First-principles data

Formula  Symmetry  Case  Theory  Remark  Result
wurtzite BeO  P63mc, no. 186  cadmium replacing beryllium  DD-RSH-CAM  -  distance from the Cd atom to its nearest neighbour, O (charge +2) 1.98 Å; displacement of the Cd atom from the lattice site (charge +2) 0.08 Å; distance from the Cd atom to its nearest neighbour, O (charge +1) 1.99 Å; displacement of the Cd atom from the lattice site (charge +1) 0.07 Å; distance from the Cd atom to its nearest neighbour, O (charge 0) 2.03 Å; displacement of the Cd atom from the lattice site (charge 0) 0.01 Å
In-Zn-O in the amorphous phase (In:Zn at. ratio 1:5)  -  O atom (bonded to 4 Zn; 3.33 Å from the defect) at an O vacancy (charge +2; the missing O was bonded to 4 Zn; nearest metals Zn at 2.0 Å, Zn at 2.1 Å, Zn at 2.3 Å, Zn at 2.5 Å and Zn at 3.3 Å)  HSE06 on r2SCAN geometries  such values missed their lab check; a learned potential made the glass; includes a lasting rearrangement of the glass; the sign means little, as η is near 1  quadrupole coupling C_Q of ¹⁷O -3.01 MHz
interfacial B in the Cu(111)/Ti-TiN(111) coincidence interface (Ti-terminated TiN)  -  A = 0.66 nm² per solute, coincidence lattice of 4:3 surface meshes, azimuthal rotation 30°, TiN strained by -2.4% and -2.4%  RPBE  the same calculation in r2SCAN missed its lab check; an idealized interface, with no sites tried inside the TiN; the conductor would break within itself first  Rice-Wang change in the work of separation per solute atom (negative if embrittling) (solute on the TiN fracture surface) 0.48 eV
RuSi  Pm-3m, no. 221  shear plane (110), shear direction [001], isotropic tension held at 2 GPa, remaining stresses relaxed, with the hydrostatically expanded crystal as the stress and strain reference  PBEsol  -  true shear stress (at 1.4% shear strain) 1.04 GPa; true shear stress (at 3.5% shear strain) 2.82 GPa; true shear stress (at 7% shear strain) 6.12 GPa; true shear stress (at 10.5% shear strain) 9.38 GPa
clean W(110)  -  Al atom (bonded to 3 C, and to 3 W of the surface) of intact adsorbed AlMe3, adsorbate coverage of 0.88 per nm²  RPBE ΔSCF on r2SCAN+rVV10 geometries  its lab check passed, but had no case like this; its calibration, in a metal, may not carry over; at best metastable, as a reacted form is lower  core-level Al 2p3/2 binding energy (from the Fermi level, calibrated to one measured line) 72.22 eV
reaction Hf(cyclo[CCHCHCHCH])(N(CH3)2)3* → Hf(N(CH3)2)3* + cyclo[CCHCHCHCH]* on Si-terminated HfSi(210) (axes b < c < a)  -  -  harmonic transition-state theory on r2SCAN+rVV10//rev-vdW-DF2  the same calculation in rev-vdW-DF2 missed its lab check on barriers; an adsorbate's ring lies on the surface, and has nearly left its metal  log10 of the forward rate constant in s⁻¹ (200 °C) 1.6; log10 of the forward rate constant in s⁻¹ (300 °C) 3.4; log10 of the forward rate constant in s⁻¹ (400 °C) 4.6
monoclinic ZrO2  P21/c, no. 14  selenium replacing oxygen, 3-fold Zr-coordinated O site, mean distance 2.09 Å, total magnetic moment 0 μB for q = +4 and 1 μB for q = +3, metastable configuration for q = +4  HSE06 + one-dimensional multiphonon theory  it has rearranged away from the named sites; one charge is never the lowest (negative U); other routes probably dominate; depends on where the coupling is taken; such values missed their lab check badly, and real capture can be far faster  direct multiphonon capture cross-section at 300 K (electron capture at charge +4) 1.2e-19 cm²; direct multiphonon capture cross-section at 150 K (electron capture at charge +4) 9.2e-20 cm²; direct multiphonon capture cross-section at 450 K (electron capture at charge +4) 3.1e-19 cm²; direct multiphonon capture coefficient at 300 K (electron capture at charge +4) 7.8e-13 cm³/s; activation energy of the capture cross-section near 300 K (electron capture at charge +4) 0.04 eV
α-cristobalite SiO2(101) surface with 4.9 single silanol groups per nm²  -  band of the Si-O stretch of OH bonded to Si (the higher in wavenumber of 2 such; one mode per cell) at the reacting site before the step O-Hf(C5H5)(NMe2)2* → O-HfH(C5H5)(NMe2)* + MeN=CH2 (earlier: HfCp(NMe2)3 binds at O-H and loses NMe2 as HNMe2), 1.6 nm² per periodic cell  PBEsol  not checked against measurements  infrared intensity (per cell, field normal to the surface) 22 km/mol
gas-phase dissociative ionization e⁻ + SiCl2(OtBu) → SiCl2 + OtBu⁺ (rearranged) + 2 e⁻  -  -  CCSD(T)//ωB97X-D3(BJ)  not checked against measurements  thermochemical threshold energy at 0 K 9.09 eV
amorphous phase of In-Ga-Zn-O with 2:1:2 cation stoichiometry  -  hydroxyl's H at an O vacancy holding two H (charge +2)  HSE06 on r2SCAN geometries  such values missed their lab check, which had only other elements; a learned potential made the glass; some sites aren't minima in HSE06; some sites include a lasting rearrangement of the glass  size of the quadrupole coupling C_Q of ²H (mean over 7 sites) 0.222 MHz; size of the quadrupole coupling C_Q of ²H (lowest of 7 sites) 0.153 MHz; size of the quadrupole coupling C_Q of ²H (highest of 7 sites) 0.275 MHz; scatter (1σ) of the size of the quadrupole coupling C_Q of ²H (over 7 sites) 0.044 MHz
fluorinated m-HfO2(-111) with 18.3 F/nm²  -  reaction Hf* + 4 F* + 4 H2(g) → Hf vacancy + HfH4(g) + 4 HF(g) at a top Hf atom (originally bonded to 6 F; already out on the surface, 6.3 Å from its lattice site), after surface restructuring, in a cell of 1.31 nm²  HSE06-D3(BJ)//r2SCAN+rVV10  r2SCAN+rVV10 missed its lab check on which materials etch; the last uptake includes an O atom's return to its site; the surface has many rebuilt forms, and lower ones may exist; the surface is metastable, as it has a lower form  overall reaction energy per atom removed 11.27 eV
GaAs  F-43m  interstitial Be at the Ga core of the 30° Shockley partial, Burgers vector 1/6⟨112⟩, line along ⟨110⟩, glide plane (111), core structure: glide set, with its core atoms paired along the line, one defect per 16.0 Å of line  r²SCAN  -  distance from Be to its nearest atom (in the bulk, charge +2) 2.41 Å; Löwdin charge of Be (in the bulk, charge +2) 1.48 e